Computed values

At the r2SCAN+rVV10 level, Zn₃InPSe₃ (R3m) shows a shear modulus G of 30 GPa and an elastic modulus of 78 GPa.